Calculated properties

crystal	space group	method	remark	bulk modulus B_0 [GPa]
SrRhO6I	P312, trigonal	BLYP	-	77
Ba3SrAg4Te6	Cm, monoclinic	PBEsol	-	39
KLaSe2	P63/mmc, hexagonal	SevenNet-0 (machine-learned potential)	-	31
Ba2GaAl7	P-4m2, tetragonal	SevenNet-0 (machine-learned potential)	-	44
VMnAl	I4mm, tetragonal	PBEsol	-	190
CsBe4P3	P4/mmm, tetragonal	PBEsol	-	57
NbNi2	P6/mmm, hexagonal	PBEsol	-	219
YTlGeCl6	P312	SevenNet-l3i5 (machine-learned potential)	-	16
CaPdNiP2	I-4m2, tetragonal	PBEsol	-	129
W3Mo3Al2	P-4m2, tetragonal	EAM (force field)	doubtful: it relaxed to a cell whose proportions differ from the given one's by over 8%	219
K2BeO2	I4/mmm, tetragonal	PBEsol	-	35
NiCuGe	Amm2, orthorhombic	SevenNet-l3i5 (machine-learned potential)	-	111
Sn2Ge3C	P3m1, trigonal	HSE06	-	74
Cd2Hg2SSe3	P3m1	PBEsol	-	53
CoNi2CuAl4	Pmmm, orthorhombic	PBEsol	-	167
MoPdSe4	P21/c, monoclinic	SevenNet-l3i5 (machine-learned potential)	-	99